First-principles data

Formula	Symmetry	Theory	Remark	Result
CoSn2O2F3	P21/c	r2SCAN+U+rVV10	-	maximum atomic magnetic moment μ_max 2.63 Bohr magnetons; magnetisation μ0M 0.00 T; energy change from FM to the most stable non-FM ordering -10 meV per magnetic atom
NiScAlS4	P2/c	HSE06+D3	-	maximum atomic magnetic moment μ_max 1.49 Bohr magnetons; magnetisation μ0M 0.00 T; energy change from FM to the most stable non-FM ordering -12 meV per magnetic atom
Ag4Fe2InAlO8	C2/m	r2SCAN	-	maximum atomic magnetic moment μ_max 3.89 Bohr magnetons; magnetisation μ0M 0.00 T; energy change from FM to the most stable non-FM ordering -38 meV per magnetic atom
Y2Al	P63/mmc	r2SCAN	the magnetic order is undecided	maximum atomic magnetic moment μ_max 0.26 Bohr magnetons; magnetisation μ0M 0.11 T; spin polarization ratio at the Fermi energy (absolute value) 54 %; energy change from FM to the most stable non-FM ordering 2.6 meV per magnetic atom
intermetallic Co2NiCu5	R-3m	r2SCAN	the magnetic order is undecided	maximum atomic magnetic moment μ_max 1.96 Bohr magnetons; magnetisation μ0M 0.56 T; spin polarization ratio at the Fermi energy (absolute value) 46 %; energy change from FM to the most stable non-FM ordering 3 meV per magnetic atom
V2OS3	C2/m	r2SCAN+rVV10	-	maximum atomic magnetic moment μ_max 1.08 Bohr magnetons; magnetisation μ0M 0.23 T; spin polarization ratio at the Fermi energy (absolute value) 98 %; energy change from FM to the most stable non-FM ordering 4 meV per magnetic atom
CoPd2ZrO6	P-1	r2SCAN+U	-	maximum atomic magnetic moment μ_max 2.60 Bohr magnetons; energy change from FM to the most stable non-FM ordering -6 meV per magnetic atom
MgNpRuO6 (magnesium neptunium ruthenium oxide)	P321	r2SCAN	the magnetic order is undecided	maximum atomic magnetic moment μ_max 1.23 Bohr magnetons; magnetisation μ0M 0.26 T